Computed values

Crystal  Symmetry  Method  Magnetic moment [μB/atom]
Pt13Cu2Zn5  P4/mmm, tetragonal  r2SCAN  0.00